Within r2SCAN on r2SCAN+rVV10 geometries, a Cl atom (bonded to C of the surface) of reacted Cl2 (split into CH3Cl (with CH3 from the slab, with no bond to the surface) and Cl (on Si)) on a-SiO2 with CH3 bonded to surface Si at 4.1 groups/nm² (coverage 0.69 per nm²) (remark: one small patch, and a learned potential made the glass; other products may be lower) is found to have a Bader charge on Cl in the ground state of -0.30 e, a Bader charge of Cl with the core hole (hole charge included) of 0.27 e and a Bader electrons gained by the adsorbate upon core-hole creation (overestimates the charge transfer) of 0.42. A Cl atom (bonded to Hf; Cl-Hf 2.35 Å) of intact adsorbed HfCl4 on bare amorphous Al2O3 substrate (coverage 0.90 per nm²) was studied in r2SCAN on r2SCAN+rVV10 geometries (remark: one small patch, and a learned potential made the glass; at best metastable, as a reacted form is lower), where its Bader charge on Cl in the ground state equals -0.61 e, its Bader charge of Cl with the core hole (hole charge included) equals 0.10 e and its Bader electrons gained by the adsorbate upon core-hole creation (overestimates the charge transfer) equals 0.20.